First-principles data

Q: What does PBEsol give for GB diffusion of Ti in the Σ5 (310)[001] symmetric tilt GB of fcc Rh (remark: the same calculation in r2SCAN missed its lab check; may depend on the cell's width)?
A: The activation energy for diffusion along [001] (including any defect formation energy) is 1.56 eV, the activation energy for diffusion along [1-30] (including any defect formation energy) is 1.60 eV, the activation energy difference relative to bulk diffusion, along the easiest direction is -2.51 eV and the lowest grain-boundary diffusion activation energy relative to bulk, including the segregation energy is -2.68 eV.

Task: estimate the RPBE result for B diffusion along the Rh(111)/Ta-terminated WC-type TaN(0001) coincidence interface (matched at 16:13 surface cells, rotated by 13.9°, TaN strained by 1.5% and 1.5%) (remark: the same calculation in r2SCAN missed its lab check; an idealized interface).
Answer: activation energy for diffusion along [-101] (including any defect formation energy) 1.76 eV, activation energy for diffusion along [1-21] (including any defect formation energy) 1.76 eV, activation energy difference relative to bulk diffusion, along the easiest direction -0.29 eV and lowest grain-boundary diffusion activation energy relative to bulk, including the segregation energy -0.57 eV

Task: estimate the PBEsol result for F diffusion along the (10-12)[1-210] symmetric tilt grain boundary in hcp Ru (remark: the same calculation in r2SCAN missed its lab check).
Answer: activation energy for diffusion along [1-210] (including any defect formation energy) 1.04 eV, activation energy for diffusion along [10-1-1] (including any defect formation energy) 3.15 eV, activation energy difference relative to bulk diffusion, along the easiest direction -0.88 eV and lowest grain-boundary diffusion activation energy relative to bulk, including the segregation energy -2.06 eV

Q: What does RPBE give for diffusive transport of oxygen along the Al(111)/TiN(111) coincidence interface (TiN terminated by Ti) (matched at 13:12 surface cells, rotated by 16.1°, TiN strained by -1.7% and -1.7%) (remark: the same calculation in r2SCAN missed its lab check; an idealized interface)?
A: The activation energy for diffusion along [-101] (including any defect formation energy) is 0.95 eV, the activation energy for diffusion along [1-21] (including any defect formation energy) is 0.95 eV, the activation energy difference relative to bulk diffusion, along the easiest direction is -0.06 eV and the lowest grain-boundary diffusion activation energy relative to bulk, including the segregation energy is -0.47 eV.

Task: estimate the PBEsol result for Mo diffusion along the Rh(111)/O-terminated α-quartz SiO₂(0001) coincidence interface (matched at 13:4 surface cells, rotated by 13.9°, SiO2 strained by -1.5% and -1.5%) (remark: the same calculation in r2SCAN missed its lab check; an idealized interface; metastable, as the host can rebuild around the defect; not relaxed in its magnetic state).
Answer: activation energy for diffusion along [-101] (including any defect formation energy) 3.14 eV, activation energy for diffusion along [1-21] (including any defect formation energy) 3.14 eV, activation energy difference relative to bulk diffusion, along the easiest direction -1.10 eV and lowest grain-boundary diffusion activation energy relative to bulk, including the segregation energy -2.18 eV

Task: estimate the PBEsol result for N diffusion in bulk fcc Au (remark: the same calculation in r2SCAN missed its lab check).
Answer: Q (formation + migration) 0.73 eV

Q: What does PBEsol give for Zn diffusion along the coincidence interface of Cu(001) with TiN(001) (matched at 13:9 surface cells, rotated by 33.7°, TiN strained by 1.5% and 1.5%) (remark: the same calculation in r2SCAN missed its lab check; an idealized interface)?
A: The activation energy for diffusion along [110] (including any defect formation energy) is 1.00 eV, the activation energy for diffusion along [-110] (including any defect formation energy) is 1.00 eV, the activation energy difference relative to bulk diffusion, along the easiest direction is -1.01 eV and the lowest grain-boundary diffusion activation energy relative to bulk, including the segregation energy is -1.14 eV.

Task: estimate the r2SCAN result for B diffusion along the Σ17 (530)[001] symmetric tilt grain boundary in bcc W (remark: this method missed its lab check).
Answer: activation energy for diffusion along [001] (including any defect formation energy) 2.84 eV, activation energy for diffusion along [3-50] (including any defect formation energy) 3.13 eV, activation energy difference relative to bulk diffusion, along the easiest direction 1.15 eV and lowest grain-boundary diffusion activation energy relative to bulk, including the segregation energy -2.82 eV

Task: estimate the RPBE result for diffusive transport of fluorine along the Ir(111)/TiN(111) coincidence interface (TiN terminated by Ti) (matched at 16:13 surface cells, rotated by 13.9°, TiN strained by 0.8% and 0.8%) (remark: the same calculation in r2SCAN missed its lab check; an idealized interface).
Answer: activation energy for diffusion along [-101] (including any defect formation energy) 2.02 eV and activation energy for diffusion along [1-21] (including any defect formation energy) 2.02 eV

Task: estimate the r2SCAN result for C diffusion along the Σ11 (113)[1-10] symmetric tilt grain boundary in fcc Ag (remark: this method missed its lab check).
Answer: activation energy for diffusion along [1-10] (including any defect formation energy) 0.77 eV, activation energy for diffusion along [33-2] (including any defect formation energy) 0.95 eV, activation energy difference relative to bulk diffusion, along the easiest direction -0.08 eV and lowest grain-boundary diffusion activation energy relative to bulk, including the segregation energy -0.39 eV

Task: estimate the PBEsol result for Ru diffusion along the coincidence interface of Rh(111) with Si-terminated 3C-SiC(111) (matched at 4:3 surface cells, rotated by 30°, SiC strained by 0.7% and 0.7%) (remark: the same calculation in r2SCAN missed its lab check; an idealized interface).
Answer: activation energy for diffusion along [-101] (including any defect formation energy) 3.78 eV and activation energy for diffusion along [1-21] (including any defect formation energy) 3.78 eV

Q: What does PBEsol give for Si interface diffusion at the W(110) ∥ TiN(111) CSL interface (N termination) (matched at 14:13 surface cells, rotated by 0.8°, TiN strained by 0.8% and -2.2%) (remark: the same calculation in r2SCAN missed its lab check; an idealized interface)?
A: The activation energy for diffusion along [-111] (including any defect formation energy) is 3.92 eV, the activation energy for diffusion along [1-12] (including any defect formation energy) is 3.92 eV, the activation energy difference relative to bulk diffusion, along the easiest direction is -1.07 eV and the lowest grain-boundary diffusion activation energy relative to bulk, including the segregation energy is -1.45 eV.

Q: What does PBEsol give for volume diffusion of N in fcc Cu (remark: the same calculation in r2SCAN missed its lab check)?
A: The Q (formation + migration) is 1.08 eV.

Task: estimate the r2SCAN result for interfacial diffusion of Al at the Cu(111)/Ti(0001) coincidence interface (matched at 4:3 surface cells, rotated by 30°, Ti strained by -0.6% and -0.6%) (remark: this method missed its lab check; an idealized interface).
Answer: activation energy for diffusion along [-101] (including any defect formation energy) 1.53 eV and activation energy for diffusion along [1-21] (including any defect formation energy) 1.53 eV

Q: What does RPBE give for volume diffusion of Ti in fcc Al (remark: the same calculation in r2SCAN missed its lab check)?
A: The Q (formation + migration) is 2.06 eV.

Task: estimate the RPBE result for C diffusion along the Σ19 (116)[1-10] symmetric tilt grain boundary in bcc Mo (remark: the same calculation in r2SCAN missed its lab check).
Answer: activation energy for diffusion along [1-10] (including any defect formation energy) 0.95 eV, activation energy for diffusion along [33-1] (including any defect formation energy) 3.11 eV, activation energy difference relative to bulk diffusion, along the easiest direction -0.29 eV and lowest grain-boundary diffusion activation energy relative to bulk, including the segregation energy -2.54 eV